Computed values

Q: What does B3LYP-D4/C-PCM with 12 explicit outer waters give for the dication [Al(C₇H₅O₂)(H₂O)₅]²⁺ in water (octahedral, singlet, ligand bound by 1 carboxyl O; ligand, in any protonation state: benzoate)?
A: The ⟨r(Al–O_carboxyl)⟩ is 1.886 Å, the mean aluminum–oxygen distance for inner-sphere water ligands is 1.914 Å, the number of hydrogen bonds donated to outer-sphere water molecules is 9 and the number of H-bonds accepted from outer-shell waters is 3.